Fe6 H1 (P-4m2); r²SCAN; D_calc 7.67 g/cc; energy relative to competing phases 18 meV per atom; energy of cohesion 4.31 eV per atom; N(EF) 0.51 per eV per atom
Fe1 Ga2 Sn1 (Cm); r²SCAN; maximum magnetic moment on an individual atom 2.77 μ_B; μ_0M_s 0.36 T; absolute spin polarisation at the Fermi level 13 %
Co2 Pt1 W1 (Fm-3m); r²SCAN; B0 256 GPa
Nb6BiSb (Fmmm); r²SCAN; net magnetic moment μ 0.00 μ_B/atom